DFT results

formula & symmetry & system & theory & remark & result \\
\hline
polar orthorhombic HfO2 & - & Ru interstitial migration, 2+ charge state & RPA+ on r2SCAN's orbitals & this method missed its lab check & migration barrier along [0 0 1] 3.60 eV \\
ordered CdTe0.5Se0.25S0.25 & #121 & vacancy on the S sublattice & DD-RSH-CAM & further charges may be stable & charge-state transition level (+2/0) referenced to the VBM 1.20 eV; charge-state transition level (+2/0) under the CBM 0.56 eV \\
Zr3RuO & Cmcm & dilute Si solute & r²SCAN & it replaces Ru; with a chemical potential of -1.31 eV for the replaced atom & enthalpy of dissolution of the solute from its elemental form -1.54 eV \\
CaIrIn4(211) surface & #51 & IrIn termination above Ca & r²SCAN & - & WF 4.02 eV \\
BaBi2Ta2O9 & I4/mmm & (101) surface, ending in half a plane of O over TaO, O and O & r²SCAN & - & outward relaxation of surface O atoms relative to the slab center 0.21 angstrom \\
diamond-cubic Si & - & Al interstitial migration, 1+ charge state & RPA+ on HSE06's orbitals & The program warned of gap_may_close & E_m (at least along [1 0 -1]) 1.22 eV \\
ordered Hg0.5Cd0.5S(110) surface & #33 & CdS termination above HgS, from the bulk band edges & r2SCAN+rVV10 & - & ionization energy 5.94 eV \\
ordered TiCoIrGa0.5Al0.5 & #115 & - & r²SCAN & - & formation energy from the elements -0.81 eV/atom \\
Er2ReB6 & Pbam & (041) surface, ending in B over 2 B & r²SCAN & - & WF 3.88 eV \\
cubic GaN & - & Sn-on-Ga substitution & r2SCAN with HSE06 band edges & - & charge-state transition level (+1/0) referenced to the VBM 2.98 eV; charge-state transition level (+1/0) under the CBM 0.02 eV \\
RbTmP4O12 & #14 & interstitial O, under the most favorable growth conditions for the defect & r2SCAN with HSE06 band edges & - & formation energy at the VBM for charge state +2 1.45 eV; formation energy at the VBM for charge state +1 1.83 eV; formation energy at the VBM for charge state 0 3.37 eV; formation energy at the VBM for charge state -1 5.08 eV; formation energy at the VBM for charge state -2 8.74 eV \\
monoclinic ZrO2 & #14 & defect pair of a Nb-on-Zr substitution and interstitial O & PBE0 & - & charge-state transition level (-1/-2) referenced to the VBM 4.59 eV \\
ABW-type RbAlSiO4 & - & Si-on-Al antisite & r2SCAN with HSE06 band edges & further charges may be stable & unpaired electron number in the q = +1 state 0.00; unpaired electron number in the q = 0 state 1 \\
Bi2O2Se & #15 & Bi-on-Se antisite & r2SCAN+rVV10 with HSE06 band edges & further charges may be stable & ZPL (h⁺ capture at q = -1) 1.06 eV; Franck–Condon shift for hole capture at charge -1 0.37 eV; average phonon energy for hole capture in charge state -1 22 meV; HR factor S, lower limit (h⁺ capture, charge state -1) 16.6; classical barrier ΔE_b for non-radiative hole capture in the -1 charge state 0.32 eV; peak emission energy E_em for hole capture at charge -1 (if radiative) 0.69 eV \\
InGaZnO4 & #10 & defect pair of an Al-on-Zn substitution and a N-on-O substitution, ordered alloy & r²SCAN & - & metastable charge-state transition level (+4/+3) referenced to the VBM -0.81 eV; metastable charge-state transition level (+3/+2) referenced to the VBM -0.55 eV; metastable charge-state transition level (+2/+1) referenced to the VBM -0.67 eV \\
Ba3Zn4Ge4 & Immm & (114) surface, ending in Ge over Ge and BaZn & r²SCAN & - & outward relaxation of surface Ge atoms relative to the slab center -0.19 angstrom \\
BiAuCl6 & P-1 & (101) surface, ending in Cl over Cl and 4 Cl, from the bulk band edges & r2SCAN+rVV10 & - & ionization energy 8.15 eV \\
Rh2MoO6(100) surface & #136 & 3 O termination above Rh2Mo & r²SCAN & - & scalar surface stress ½ Tr f (positive if tensile) 0.0 N/m \\
cubic GaP & - & P-on-Ga antisite & HSE06 & - & charge-state transition level (+2/+1) referenced to the VBM 1.05 eV; charge-state transition level (+2/+1) under the CBM 1.21 eV; charge-state transition level (+1/0) referenced to the VBM 1.38 eV; charge-state transition level (+1/0) under the CBM 0.89 eV; charge-state transition level (0/-1) referenced to the VBM 1.95 eV; charge-state transition level (0/-1) under the CBM 0.31 eV \\
Nb2S9 & #2 & P-on-S substitution, 2i position, fractional coordinates 0.01, 0.58, 0.79 & HSE06 & further charges may be stable & charge-state transition level (0/-1) referenced to the VBM 0.77 eV; charge-state transition level (0/-1) under the CBM 1.27 eV \\
Zr2Pt2GaBi(001) surface & #122 & 2 Pt termination above Zr2GaBi, from the bulk band edges & HSE06 & - & electron affinity (EA) 3.69 eV \\
LuNbO4 & #13 & W-on-Nb substitution & r2SCAN with HSE06 band edges & further charges may be stable & unpaired electron number in the q = +1 state 0.00; unpaired electron number in the q = 0 state 1 \\
pyrite-type MgO2 & - & N-on-O substitution & HSE06 & - & charge-state transition level (+1/0) referenced to the VBM 1.42 eV; charge-state transition level (+1/0) under the CBM 4.93 eV; charge-state transition level (0/-1) referenced to the VBM 2.88 eV; charge-state transition level (0/-1) under the CBM 3.48 eV \\
SnTaO3 & #5 & - & r2SCAN with HSE06 band edges & - & n-type doping limit below the CBM -1.48 eV \\